First-principles data

According to DFT (r2SCAN), CdRh₂O₄ [Fd3̄m, No. 227] has an electrons per atom (filled shells, Cd 4d) of 9.9, a band centre from the valence band top (filled shells, Cd 4d) of -8.10 eV, an electrons per atom (filled shells, Rh 4d) of 7.3, a band centre from the valence band top (filled shells, Rh 4d) of -2.14 eV, an electrons per atom (filled shells, O 2p) of 5.0 and a band centre from the valence band top (filled shells, O 2p) of -4.56 eV.

According to DFT (r2SCAN), Nb2Pt9Zn [P4/mmm] has an electrons per atom (filled shells, Nb 4d) of 4.0, a band centre from the Fermi level (filled shells, Nb 4d) of -4.33 eV, an electrons per atom (filled shells, Pt 5d) of 9.0, a band centre from the Fermi level (filled shells, Pt 5d) of -4.07 eV, an electrons per atom (filled shells, Zn 3d) of 10 and a band centre from the Fermi level (filled shells, Zn 3d) of -7.56 eV.

According to DFT (r2SCAN), CaCu₄Ga [Cmmm, No. 65] has an electrons per atom (filled shells, Cu 3d) of 9.8, a band centre from the Fermi level (filled shells, Cu 3d) of -3.18 eV, an electrons per atom (filled shells, Ga 4s) of 1.4, a band centre from the Fermi level (filled shells, Ga 4s) of -6.84 eV, an electrons per atom (filled shells, Ga 4p) of 3.1 and a band centre from the Fermi level (filled shells, Ga 4p) of -3.11 eV.

According to DFT (r2SCAN), BaNi₂Ga₂ [P2₁/c, No. 14] has an electrons per atom (filled shells, Ga 4p) of 2.5 and a band centre from the Fermi level (filled shells, Ga 4p) of -2.48 eV.

At the DFT (r2SCAN) level, hafnium oxide (HfO₂) [C2/m, No. 12] shows an electrons per atom (filled shells, Hf 5d) of 1.7, a band centre from the valence band top (filled shells, Hf 5d) of -2.74 eV, an electrons per atom (filled shells, O 2p) of 4.9 and a band centre from the valence band top (filled shells, O 2p) of -1.88 eV.

According to DFT (r2SCAN), ZnScGaO4 [R3m] has an electrons per atom (filled shells, Ga 4p) of 0.7, a band centre from the valence band top (filled shells, Ga 4p) of -4.21 eV, an electrons per atom (filled shells, O 2p) of 5.1 and a band centre from the valence band top (filled shells, O 2p) of -2.58 eV.

At the DFT (r2SCAN) level, Sc₈NiAu₂ [C2/m, No. 12] shows an electrons per atom (filled shells, Sc 3d) of 1.9, a band centre from the Fermi level (filled shells, Sc 3d) of -1.36 eV, an electrons per atom (filled shells, Ni 3d) of 8.8, a band centre from the Fermi level (filled shells, Ni 3d) of -2.36 eV, an electrons per atom (filled shells, Au 5d) of 9.5 and a band centre from the Fermi level (filled shells, Au 5d) of -5.34 eV.

At the DFT (r2SCAN) level, Zr₃Ru₂RhGa₃ [P6̄2m, No. 189] shows an electrons per atom (filled shells, Zr 4d) of 2.9, a band centre from the Fermi level (filled shells, Zr 4d) of -2.31 eV, an electrons per atom (filled shells, Ru 4d) of 7.4, a band centre from the Fermi level (filled shells, Ru 4d) of -2.34 eV, an electrons per atom (filled shells, Rh 4d) of 8.3 and a band centre from the Fermi level (filled shells, Rh 4d) of -2.73 eV.

At the DFT (r2SCAN) level, BaNiPdGa [R3m, No. 160] shows an electrons per atom (filled shells, Ba 5p) of 6.0, a band centre from the Fermi level (filled shells, Ba 5p) of -13.91 eV, an electrons per atom (filled shells, Ni 3d) of 9.0, a band centre from the Fermi level (filled shells, Ni 3d) of -1.49 eV, an electrons per atom (filled shells, Pd 4d) of 9.4 and a band centre from the Fermi level (filled shells, Pd 4d) of -3.40 eV.

At the DFT (r2SCAN) level, Zr₂Ti₄Ga₃C₃ [C2/c, No. 15] shows an electrons per atom (filled shells, Zr 4d) of 2.9, a band centre from the Fermi level (filled shells, Zr 4d) of -2.65 eV, an electrons per atom (filled shells, Ti 3d) of 2.8, a band centre from the Fermi level (filled shells, Ti 3d) of -2.40 eV, an electrons per atom (filled shells, Ga 4s) of 1.1 and a band centre from the Fermi level (filled shells, Ga 4s) of -6.53 eV.

At the r²SCAN+rVV10 level, Cs₂BiGaBr₆ [I4/m, No. 87] shows an electrons per atom (filled shells, Cs 5p) of 6.0, a band centre from the valence band top (filled shells, Cs 5p) of -9.04 eV, an electrons per atom (filled shells, Bi 6s) of 2.0, a band centre from the valence band top (filled shells, Bi 6s) of -11.27 eV, an electrons per atom (filled shells, Bi 6p) of 2.1 and an electrons per atom (filled shells, Ga 4s) of 1.8.

According to DFT (r2SCAN), CdAlIO6 [P-31c] has an electrons per atom (filled shells, O 2p) of 5.1 and a band centre from the valence band top (filled shells, O 2p) of -2.30 eV.

According to DFT (r2SCAN), SrTe₂O₅ [P2₁/c, No. 14] has an electrons per atom (filled shells, Te 5s) of 1.3, a band centre from the valence band top (filled shells, Te 5s) of -7.90 eV, an electrons per atom (filled shells, Te 5p) of 1.9, a band centre from the valence band top (filled shells, Te 5p) of -3.75 eV, an electrons per atom (filled shells, O 2p) of 5.0 and a band centre from the valence band top (filled shells, O 2p) of -2.09 eV.

At the DFT (r2SCAN) level, Sc₃Te₂Se [C2/m, No. 12] shows an electrons per atom (filled shells, Sc 3d) of 2.0, a band centre from the Fermi level (filled shells, Sc 3d) of -2.75 eV, an electrons per atom (filled shells, Te 5s) of 1.7, a band centre from the Fermi level (filled shells, Te 5s) of -12.66 eV, an electrons per atom (filled shells, Te 5p) of 4.7 and a band centre from the Fermi level (filled shells, Te 5p) of -4.26 eV.

According to DFT (r2SCAN), K₂RuCl₄F₂ [C2/m, No. 12] has an electrons per atom (filled shells, F 2p) of 5.5 and a band centre from the valence band top (filled shells, F 2p) of -4.53 eV.

At the r²SCAN+rVV10 level, HgC₄N₂H₄Cl₂ [C2/m, No. 12] shows an electrons per atom (filled shells, H 1s) of 0.7, a band centre from the valence band top (filled shells, H 1s) of -6.36 eV, an electrons per atom (filled shells, Cl 3p) of 5.6 and a band centre from the valence band top (filled shells, Cl 3p) of -1.56 eV.

At the r²SCAN+rVV10 level, K₂YGaI₆ [R3, No. 146] shows an electrons per atom (filled shells, K 3p) of 6.0, a band centre from the valence band top (filled shells, K 3p) of -13.31 eV, an electrons per atom (filled shells, Y 4d) of 1.8, an electrons per atom (filled shells, Ga 4s) of 1.9, a band centre from the valence band top (filled shells, Ga 4s) of -3.26 eV and an electrons per atom (filled shells, Ga 4p) of 1.1.

At the r²SCAN+rVV10 level, AlTa3Te6 [Pnma] shows an electrons per atom (filled shells, Al 3p) of 2.2, an electrons per atom (filled shells, Ta 5d) of 4.1, a band centre from the Fermi level (filled shells, Ta 5d) of -2.27 eV, an electrons per atom (filled shells, Te 5s) of 1.8, a band centre from the Fermi level (filled shells, Te 5s) of -11.21 eV and an electrons per atom (filled shells, Te 5p) of 4.2.

At the DFT (r2SCAN) level, KCaRhH₆ [F4̄3m, No. 216] shows an electrons per atom (filled shells, K 3p) of 6.0, a band centre from the valence band top (filled shells, K 3p) of -11.26 eV, an electrons per atom (filled shells, Rh 4d) of 8.4, a band centre from the valence band top (filled shells, Rh 4d) of -0.93 eV, an electrons per atom (filled shells, H 1s) of 1.3 and a band centre from the valence band top (filled shells, H 1s) of -1.70 eV.

According to DFT (r2SCAN), Y₃RhIr₂ZnSn₂ [Amm2, No. 38] has an electrons per atom (filled shells, Zn 3d) of 10, a band centre from the Fermi level (filled shells, Zn 3d) of -7.07 eV, an electrons per atom (filled shells, Sn 5s) of 1.3, a band centre from the Fermi level (filled shells, Sn 5s) of -8.01 eV, an electrons per atom (filled shells, Sn 5p) of 2.8 and a band centre from the Fermi level (filled shells, Sn 5p) of -3.20 eV.

According to r²SCAN+rVV10, La₇PCl₁₂ [R3̄, No. 148] has an electrons per atom (filled shells, Cl 3p) of 5.4 and a band centre from the valence band top (filled shells, Cl 3p) of -5.69 eV.

According to DFT (r2SCAN), InVO4 [Cmcm] has an electrons per atom (filled shells, O 2p) of 4.8 and a band centre from the valence band top (filled shells, O 2p) of -1.95 eV.

At the DFT (r2SCAN) level, Sc5RuIn2 [Pbam] shows an electrons per atom (filled shells, In 5p) of 2.7 and a band centre from the Fermi level (filled shells, In 5p) of -2.08 eV.

At the DFT (r2SCAN) level, Ti₄Rh₃Pd [Pmma, No. 51] shows an electrons per atom (filled shells, Ti 3d) of 2.8, a band centre from the Fermi level (filled shells, Ti 3d) of -2.34 eV, an electrons per atom (filled shells, Rh 4d) of 8.3, a band centre from the Fermi level (filled shells, Rh 4d) of -3.27 eV, an electrons per atom (filled shells, Pd 4d) of 9.2 and a band centre from the Fermi level (filled shells, Pd 4d) of -4.22 eV.